LuFrS2 (P63/mmc, #194)
functional: PBEsol
elastic Debye temperature θD: 222.3 K